First-principles data

Formula  Symmetry  Theory  net spin moment [μB per atom]
Li3Y3USe8  No. 166  r2SCAN+rVV10  0.00